Calculated properties

compound & symmetry & system & method & remark & computed Eg at 17.5% strain in shear [eV] & computed Eg at 21% strain in shear [eV] & computed Eg at 24.5% strain in shear [eV] & computed Eg at 26.8% strain in shear [eV] & computed Eg at 28% strain in shear [eV] & computed Eg at 29.8% strain in shear [eV] \\
\hline
GaSb & F4̄3m & in shear on (111) along [-1-12], other stresses relaxed & r2SCAN & on a k-mesh that may miss the band edges & 0.00 & 0.00 & 0.00 & 0.00 & 0.00 & 0.00 \\